DFT results

CoHf2Sc [Pnma] was studied in r2SCAN, where its unscreened Drude plasma energy equals 1.78 eV, its lowest principal unscreened plasma frequency equals 1.69 eV, its energy of the lowest plasmon mode equals 15.22 eV, its total solar absorptance of an opaque surface equals 43 %, its luminous transmittance T_lum for a 10 nm thin film equals 21 % and its hyperbolic spectral bandwidth Δ(ħω) equals 0.00 eV.